Computed values

r2SCAN gives Ti₃ScSb₂P₂ (P3m1) a mass per unit volume of 5.429 g/cm^3, a mean distance to the closest neighbouring atom of 2.574 Å, an a-axis length of 3.682 Å, a unit-cell edge length c of 12.87 Å and a mean Sc-site bond distance (CN = 3) of 2.587 Å.

PBEsol predicts that Ir₃Mo (Pm-3m) has a N(E) within ~0.2 eV of EF of 0.773 states/eV per atom, an average vF of 4.778 10⁵ m/s, a ħω_p (directional average) of 6.327 eV and a ⟨ρλ⟩ (orientational average) of 7.285 10⁻¹⁶ Ω m².

PET-OMAD-S (machine-learned potential) gives Re₉C₂N (P-62m) a shear sound speed (polycrystalline) of 3.310 km/s and an elastic-constant Debye temperature TD of 476.8 K.

r2SCAN gives SnPb₄Te₅ (R-3m) (-1% biaxial strain in the (0001) plane) an a-axis length of 4.551 Å, a unit-cell edge length c of 56.91 Å, a mass per unit volume of 7.737 g/cm^3, a mean distance to the closest neighbouring atom of 3.233 Å, a min. Te–1NN distance of 3.189 Å and a d_max from Te to its first coordination shell of 3.260 Å.

r²SCAN+rVV10 predicts that Cd₂PbSrO₂S₂ (P3m1) (on the lattice of SrPbZn2O2S2) has a mean distance to the closest neighbouring atom of 2.240 Å and an average Cd-site bond length (first coordination sphere) of 2.073 Å.

PET-OMat-S (machine-learned potential) predicts that Hg₄SSe₂Te (R3m) has an incompressibility of 39 GPa.

MACE-MPA-0 (machine-learned potential) predicts that Zn₂Cd₂SSe₃ (R3m) has a Voigt–Reuss–Hill shear modulus of 17.48 GPa, a Hill-averaged Young's modulus of 46.72 GPa, an elastic tensor component C11 of 73.87 GPa, an elastic tensor component C12 of 33.20 GPa, an elastic tensor component C13 of 31.09 GPa and an elastic tensor component C33 of 92.13 GPa.

LDA predicts that W₂CSi (Pmm2) has a calculated bandgap energy of 0.00 eV.

PBEsol predicts that HfO₂ (Pca2₁) (-3% uniaxial strain along [001]) has a strain energy of 10.59 meV/atom and an axial stress under uniaxial loading (tensile positive) of -9.823 GPa.

PBEsol gives Ga2Al2BSb5 (R3m) a calculated bandgap energy of 0.00 eV.

PBEsol gives AlZnBa₂ (R3m) an intrinsic resistivity at 300 K of 133.9 μΩ-cm.

PBEsol gives In7Sn2 (P-31m) (remark: doubtful) a N(E) within ~0.2 eV of EF of 0.452 states/eV per atom.